First-principles data

Calculations on Pt/Rh(111) (single adatom, B step, triangular microfacet) with transition-state theory on PBEsol (remark: the same calculation in r2SCAN+rVV10 missed its lab check on barriers) yield a step-edge diffusion hop rate per path along the lower side of the step at 25 °C of 0.011 s⁻¹, a step-edge diffusion hop rate per path along the lower side of the step at 100 °C of 7.8 s⁻¹, a step-edge diffusion hop rate per path along the lower side of the step at 250 °C of 14000 s⁻¹ and a step-edge diffusion hop rate per path along the lower side of the step at 400 °C of 850000 s⁻¹.